Calculated properties

| crystal | symmetry | case | method | remark | result |
|---|---|---|---|---|---|
| Ca3BN3 | P4/mmm | N_i | r2SCAN with HSE06 band edges | - | (+1/0) level relative to the valence band maximum 0.48 eV; (+1/0) level's depth below the conduction band minimum 0.85 eV; (0/-1) level relative to the valence band maximum 0.70 eV; (0/-1) level's depth below the conduction band minimum 0.62 eV; (-1/-2) level relative to the valence band maximum 0.98 eV; (-1/-2) level's depth below the conduction band minimum 0.34 eV |
| Eu2AuGe3 | Fmmm | (111) surface, ending in AuGe over 2 Eu | r²SCAN | - | electron work function 3.48 eV |
| wurtzite GaN | - | Li_Ga–Mn_Ga | r²SCAN | - | (+1/0) level relative to the valence band maximum -0.02 eV; (0/-1) level relative to the valence band maximum 1.20 eV; (-1/-2) level relative to the valence band maximum 1.73 eV; (-2/-3) level relative to the valence band maximum 2.69 eV |
| FeRuO4 | P21/c | (11-1) surface, ending in 0.25 O (out of O) over O | r²SCAN | - | electron work function 6.62 eV |
| BaNi2Al9 | P6/mmm | neutral Al vacancy, site 3f at 0.5 0 0, Al-rich | r²SCAN | - | E_form 0.74 eV |
| CaYCuTeSe2 | Cmcm | Cr_Cu | r2SCAN+rVV10 with HSE06 band edges | further charges may be stable | N_unpaired (q = +1) 4; N_unpaired (q = 0) 5 |
| AgAlSeS | Cc | V_Se | DD-RSH-CAM | - | (+2/0) level relative to the valence band maximum 1.41 eV; (+2/0) level's depth below the conduction band minimum 1.92 eV; (0/-1) level relative to the valence band maximum 2.62 eV; (0/-1) level's depth below the conduction band minimum 0.70 eV; (-1/-2) level relative to the valence band maximum 3.17 eV; (-1/-2) level's depth below the conduction band minimum 0.16 eV |
| delafossite YCuO2 | R-3m | - | r²SCAN | - | calculated lowest direct bandgap 2.95 eV |
| hexagonal Li3P | - | - | r2SCAN with HSE06 band edges | - | p-type Fermi-level pinning energy relative to the valence band maximum -0.12 eV; n-type Fermi-level limit below the conduction band edge -1.02 eV |
| BaTe2O6 | Cmcm | V_Ba | r2SCAN with HSE06 band edges | further charges may be stable | (-1/-2) level relative to the valence band maximum 1.03 eV; (-1/-2) level's depth below the conduction band minimum 2.30 eV |
| Mg2OSe | Pmmn | Se_i | r2SCAN with HSE06 band edges | - | zero-phonon line for hole capture in charge state -2 2.57 eV; Franck-Condon shift d_FC for capture of a hole by a center of charge -2 1.37 eV; luminescence band maximum for radiative capture of a hole by the defect with charge -2 1.19 eV; photoluminescence linewidth at room temperature for recombination of a valence-band hole with the defect in charge state -2 0.65 eV |
| Li(XeF2)3(AsF6) | P21 | - | r2SCAN+rVV10 | - | first-neighbor distance r(As–F) 1.73 angstrom; first-neighbor distance r(Li–F) 1.93 angstrom; first-neighbor distance r(Xe–F) 1.98 angstrom |